Simulation summary

* Au_4 cluster adsorbed on Rh(111), lowest heaped or upright form: PBEsol shortest Au-Au distance within the cluster 2.67 Å, shortest distance to a surface Rh atom 2.61 Å, net Bader charge on the cluster -0.35 e, net Hirshfeld spin moment on the cluster 0.0 μB, adhesion energy against the free cluster frozen in this shape (positive if bound) 8.04 eV
* 4-atom Au cluster on Ru(0001), with a full layer of H in fcc hollows, lowest flat-lying form: r2SCAN+rVV10 shortest Au-Au distance within the cluster 2.72 Å, shortest distance to a surface H atom 2.02 Å, net Bader charge on the cluster -0.23 e, net Hirshfeld spin moment on the cluster 0.0 μB, adhesion energy against the free cluster frozen in this shape (positive if bound) 4.55 eV
* a 2-atom Au cluster on α-cristobalite SiO2(101) with 4.9 F per nm², lowest heaped or upright form: r2SCAN+rVV10 shortest Au-Au distance within the cluster 2.46 Å, shortest distance to a surface O atom 2.38 Å, net Bader charge on the cluster -0.01 e, net Hirshfeld spin moment on the cluster 0.0 μB, adhesion energy against the free cluster frozen in this shape (positive if bound) 0.71 eV
* Au_5 cluster adsorbed on W(110), lowest flat-lying form: r2SCAN+rVV10 shortest Au-Au distance within the cluster 2.86 Å, shortest distance to a surface W atom 2.66 Å, net Bader charge on the cluster -2.48 e, net Hirshfeld spin moment on the cluster 0.0 μB, adhesion energy against the free cluster frozen in this shape (positive if bound) 14.31 eV
* 3-atom gold cluster supported on bare β-Mo2N(001), lowest heaped or upright form: PBEsol shortest Au-Au distance within the cluster 2.50 Å, shortest distance to a surface Mo atom 2.76 Å, net Bader charge on the cluster -0.81 e, net Hirshfeld spin moment on the cluster 0.0 μB, adhesion energy against the free cluster frozen in this shape (positive if bound) 4.11 eV
* Au_3 on monolayer h-BN, lowest flat-lying form: r2SCAN+rVV10 (remark: the flat form may be barely stable, or a saddle; the flat form isn't level) shortest Au-Au distance within the cluster 2.54 Å, shortest distance to a surface B atom 2.57 Å, net Bader charge on the cluster -0.09 e, net Hirshfeld spin moment on the cluster 0.8 μB, adhesion energy against the free cluster frozen in this shape (positive if bound) 0.90 eV
* a 3-atom Au cluster on Cu(111), lowest flat-lying form: r2SCAN+rVV10 shortest Au-Au distance within the cluster 2.70 Å, shortest distance to a surface Cu atom 2.50 Å, net Bader charge on the cluster -0.77 e, net Hirshfeld spin moment on the cluster 0.0 μB, adhesion energy against the free cluster frozen in this shape (positive if bound) 7.15 eV
* a 2-atom Au cluster on bare α-Al2O3(0001), lowest heaped or upright form: r2SCAN+rVV10 shortest Au-Au distance within the cluster 2.47 Å, shortest distance to a surface O atom 2.17 Å, net Bader charge on the cluster -0.18 e, net Hirshfeld spin moment on the cluster 0.0 μB, adhesion energy against the free cluster frozen in this shape (positive if bound) 1.76 eV